Calculated properties

We ran PET-OMAD-S (machine-learned potential) on W2AlTa [#225] and found that its lowest optical phonon at the zone centre (negative if imaginary) is 63.39 cm⁻¹. When Ga2PSb [R3m] (-2.4% biaxial strain in the (0001) plane) is calculated with PBEsol, the lowest optical phonon at the zone centre (negative if imaginary) is 35.97 cm⁻¹. When IrMo3Zr2 [#166] ([11-20]–[1-100] shear strain: +3%) is calculated with r2SCAN, the lowest optical phonon at the zone centre (negative if imaginary) is 108.4 cm⁻¹. We ran SevenNet-l3i5 (machine-learned potential) on 1T-palladium ditelluride (-2% [11-20] uniaxial strain) and found that its lowest optical phonon at the zone centre (negative if imaginary) is 71.15 cm⁻¹. We ran r2SCAN on Co3Fe2Mn [#123] ((110) plane strained biaxially by -2.4%) and found that its lowest optical phonon at the zone centre (negative if imaginary) is 154.3 cm⁻¹. When In2AlAsSb2 [P3m1] is calculated with PBEsol, the lowest optical phonon at the zone centre (negative if imaginary) is 31.69 cm⁻¹, the mean lattice thermal conductivity at 300 K is 9.847 W/(m K), the lattice thermal conductivity across the c axis at 300 K is 10.85 W/(m K), the lattice thermal conductivity along the c axis at 300 K is 7.844 W/(m K) and the mean lattice thermal conductivity at 300 K with a single isotope of each element is 9.891 W/(m K). When MnCuGdGe2 [#119] ((100) plane strained biaxially by -3.6%) is calculated with PBEsol, the lowest optical phonon at the zone centre (negative if imaginary) is 102.3 cm⁻¹. When Cd2GeSe4 [#121] (+2.4% equibiaxial strain in (001), other strain components zero) is calculated with PBEsol, the lowest optical phonon at the zone centre (negative if imaginary) is 50.17 cm⁻¹, the mean electronic relative permittivity is 7.103 and the long-wavelength refractive index (mean over directions) is 2.665. When AlTi2TaB [#123] is calculated with PBEsol, the lowest optical phonon at the zone centre (negative if imaginary) is 145.6 cm⁻¹. When bismuth vanadium tetraoxide [#88] (in the unit cell of YVO4) is calculated with HSEsol, the lowest optical phonon at the zone centre (negative if imaginary) is 96.66 cm⁻¹. We ran PET-OMAD-S (machine-learned potential) on LiLuSSe [#166] and found that its lowest optical phonon at the zone centre (negative if imaginary) is 52.26 cm⁻¹. We ran r2SCAN on InAuGeO4 [#82] (in the unit cell of AgInGeO4) and found that its lowest optical phonon at the zone centre (negative if imaginary) is -79.05 cm⁻¹. When NiIrMo2 [#47] is calculated with PBEsol, the lowest optical phonon at the zone centre (negative if imaginary) is 130.6 cm⁻¹, the electron-phonon coupling constant λ is 0.470 and the electrons' mean free path at 300 K is 6.631 nm. When Ge5C3 [I-42m] is calculated with GFN1-xTB (tight binding), the lowest optical phonon at the zone centre (negative if imaginary) is 118.2 cm⁻¹. We ran r2SCAN on AlB2N3 [#119] and found that its lowest optical phonon at the zone centre (negative if imaginary) is 347.3 cm⁻¹, its mean lattice thermal conductivity at 300 K is 180.7 W/(m K), its lattice thermal conductivity across the c axis at 300 K is 209.1 W/(m K) and its mean lattice thermal conductivity at 300 K with a single isotope of each element is 194.3 W/(m K). When Al7Sr2Mg [#115] is calculated with PET-OMat-S (machine-learned potential), the lowest optical phonon at the zone centre (negative if imaginary) is 54.71 cm⁻¹. We ran HSE06 on FeNbO4 [Cmmm] (remark: not the ground state) and found that its lowest optical phonon at the zone centre (negative if imaginary) is -71.29 cm⁻¹. When CoTiGe [#189] (-3.6% [11-20] uniaxial strain) is calculated with r2SCAN, the lowest optical phonon at the zone centre (negative if imaginary) is 34.84 cm⁻¹. When Sn4CGe3 [P-4m2] is calculated with PET-OMat-S (machine-learned potential), the lowest optical phonon at the zone centre (negative if imaginary) is 42.51 cm⁻¹. We ran PBEsol on SnHgAgCuS4 [#82] (+2.25% equibiaxial strain in (001), other strain components zero) and found that its lowest optical phonon at the zone centre (negative if imaginary) is 38.33 cm⁻¹. We ran r2SCAN on CuNiRhZr [#47] (+4.5% [001] uniaxial strain) and found that its lowest optical phonon at the zone centre (negative if imaginary) is 135.4 cm⁻¹. We ran PET-OMat-S (machine-learned potential) on AlGaIn3N5 [#160] and found that its lowest optical phonon at the zone centre (negative if imaginary) is 57.90 cm⁻¹. We ran HISS on VGeP [#129] (in the unit cell of TaGeP) and found that its lowest optical phonon at the zone centre (negative if imaginary) is 84.13 cm⁻¹. We ran HSE06 on ZnPtAgSc [#216] and found that its lowest optical phonon at the zone centre (negative if imaginary) is 81.61 cm⁻¹.